Calculated properties

H4CuBO4Cl (space group P4/n), neutral Cl-on-Cu antisite, 44-atom cell | DFT (r2SCAN) | calculated largest eigenvalue gap in the neighborhood of the Fermi level 1.950 eV
rhombohedral C2Hf2Zr (space group No. 166), Nb dopant on a Zr site (NbZr), sublattice concentration 1/7 | DFT-PBEsol | energy of substitution 0.34 eV
orthorhombic Cu2Y3 (100) surface (space group No. 65), d_slab = 4.4 Å | hybrid DFT (HSE06) | electronic density of states near the Fermi level (within about 0.2 eV) 0.733 states/eV per atom
monoclinic SiSn (space group No. 8) | SevenNet-0 (machine-learned potential) (remark: doubtful: it relaxed to a cell whose proportions differ from the given one's by over 8%) | formation energy per atom 0.13 eV per atom
Cd5HgS3Se3 (space group P3m1) | hybrid DFT (HSE06) | calculated largest eigenvalue gap in the neighborhood of the Fermi level 1.043 eV | calculated gap between the highest occupied and lowest unoccupied levels 1.043 eV
cubic CuInRhZr (110) surface (space group No. 216), d_slab = 4.5 Å | DFT (r2SCAN) | WF 4.03 eV
monoclinic Ag2AlBS4 (space group No. 5) | DSH | calculated bandgap energy 3.67 eV
orthorhombic BaGe3Sr (001) surface (space group No. 63), d_slab = 4.2 Å | hybrid DFT (HSE06) | WF 2.88 eV
Sb3AsS6, neutral As vacancy in a sheet, 40-atom cell | rev-vdW-DF2 (remark: doubtful) | WF 5.39 eV
AgSnSi2Te4 (space group P2/m) | DFT-PBEsol | electronic density of states near the Fermi level (within about 0.4 eV) 0.333 states/eV per atom
Ba3Sc2ZrO9 (space group P-3m1) | MACE-MPA-0 (machine-learned potential) | elastic stiffness coefficient c44 64.17 GPa | ν (Hill average) 0.306
δ-tungsten mononitride (space group No. 187), Rh dopant on a W site (RhW), sublattice concentration 1/18 | DFT (LDA) (remark: doubtful: it includes the strain energy of another functional's geometry) | energy of substitution 0.23 eV
Ca2Pd2In3, (110) film, about 8 Å thick (on the ordered crystal's own axes) | hybrid DFT (HSE06) | calculated bandgap energy 0.00 eV
monoclinic GaLa3Se4Y2 (space group No. 8) | N12 | electronic density of states near the Fermi level (within about 0.4 eV) 0.543 states/eV per atom
tetragonal CrHfN (space group No. 129), Mn dopant on a Cr site (MnCr), sublattice concentration 1/8 | DFT (r2SCAN) (remark: doubtful) | average distance from the impurity site to its closest neighbour 2.084 Å
tetragonal Hf2O6Ti (001) surface (space group No. 136), d_slab = 4.7 Å | hybrid DFT (HSE06) | conduction band minimum below the vacuum level 1.65 eV
tetragonal AgCa3In2 (110) surface (space group No. 123), d_slab = 13.1 Å | vdW-DF-cx (remark: doubtful) | electronic density of states near the Fermi level (within about 0.2 eV) 0.583 states/eV per atom
tetragonal Ba2BiCa2OP (space group No. 107), K dopant on a Ba site (KBa) (6-fold site), sublattice concentration 1/10 | DFT (r2SCAN) (remark: doubtful) | energy of substitution 1.69 eV
Co3AgCu2 (space group P3m1), (11-20) surface, 3.8 Å film | DFT (r2SCAN) (remark: doubtful) | near-EF spin polarization -41.07 %
monoclinic CuNiZr2 (010) surface (space group No. 11), d_slab = 8.3 Å | DFT (r2SCAN) | γ_surf 1.98 J m-2
tetragonal Pd12V2W (space group No. 87) | DFT (LDA) | electronic density of states near the Fermi level (within about 0.4 eV) 0.933 states/eV per atom
CaMgY2, (110) film, about 8 Å thick (on the ordered crystal's own axes) | hybrid DFT (HSE06) | calculated bandgap energy 0.00 eV
HfMoO4 (space group I41/amd), neutral Mo-on-Hf antisite, 24-atom cell, from the pure elements | DFT-PBEsol | E_form 5.22 eV
orthorhombic Bi2Cl2SSe (space group No. 26) | rev-vdW-DF2 (remark: doubtful: the cell and its end members may not have kept one structure) | energy relative to the composition-weighted average of BiSCl and BiSeCl in their Pnma forms 6.226 meV atom⁻¹
trigonal C3HfNb2 (10-10) surface (space group No. 164), d_slab = 11.0 Å | DFT-PBEsol | electronic density of states near the Fermi level (within about 0.2 eV) 0.285 states/eV per atom
Ba2TiSnO6 (space group Pmm2), P substituting for O (site 1 of 5), 1 in 24 | MS-PBEl | net spin magnetic moment per cell 1 μB | maximum spin magnetic moment on a single atom 0.342 μB
monoclinic Al7Ti3 (space group No. 12) | DFT (LDA) | electronic density of states near the Fermi level (within about 0.2 eV) 0.476 states/eV per atom
cubic C6Cr23 (space group No. 225), Re dopant on a Cr site (ReCr) (12-fold site), sublattice concentration 1/23 | DFT (r2SCAN) | energy of substitution 0.29 eV
CdSiAs2 (space group P-4m2), Al substituting for Si, 1 in 8 | SOGGA | electronic density of states near the Fermi level (within about 0.4 eV) 0.247 states/eV per atom
hexagonal Mn3Ge (space group P63/mmc), Sc substituting for Mn, 1 in 18 | hybrid DFT (HSE06) | electronic density of states near the Fermi level (within about 0.4 eV) 0.515 states/eV per atom | near-EF spin polarization -46.42 % | net spin magnetic moment per cell 63.18 μB | maximum spin magnetic moment on a single atom 3.931 μB
geikielite (magnesium titanate) (space group No. 148), Mn dopant on a Mg site (MnMg), sublattice concentration 1/8 | DFT (r2SCAN) | cell parameter a 5.063 Å | c-axis lattice parameter 13.91 Å | avg. dopant–NN distance (6 neighbors) 2.142 Å | relative change in mean atomic volume 0.618 %
orthorhombic Fe5NiPt6 (space group No. 65), neutral antisite Fe on the Pt sublattice (FePt) (next to 6 Fe, 2 Ni and 4 Pt), simulation box of 36 atoms | HSE12s | electronic density of states near the Fermi level (within about 0.4 eV) 0.269 states/eV per atom | near-EF spin polarization -31.26 % | net spin magnetic moment per cell 64.89 μB | maximum spin magnetic moment on a single atom 3.770 μB